Calculated properties

DFT (LDA) predicts that ThB2C (#166) has a depth of absorption at 30.4 nm by TDDFT of 26.3 nm, a depth of absorption at 58.4 nm by TDDFT of 9.1 nm, a reflectance at 30.4 nm by TDDFT of 1.72 % and a reflectance at 58.4 nm by TDDFT of 9.6 %. DFT (r2SCAN) gives praseodymium cobaltite (#167) (remark: 4f moments left out) a net moment of 0.00 μB/atom. r2SCAN+rVV10 gives Pb5Bi2O4F8 (#139) a lowest optical vibration at Γ of 26 cm⁻¹, a highest vibration at Γ, with the longitudinal shift of 488 cm⁻¹ and a least principal static permittivity of 18.79. DFT (PBEsol) predicts that ScCoP (#62) has an energy of formation of -1.25 eV/atom.